crystal  case  method  remark  E<sub>th</sub> (thermochemical, 0 K) [eV]
gas-phase dissociative electron attachment e⁻ + SiF3(iPr-amd) → SiF2(iPr-amd) + F⁻  iPr-amd: N,N'-diisopropylacetamidinato  B2GP-PLYP-D3(BJ)//ωB97X-D3(BJ)  not checked against measurements  3.52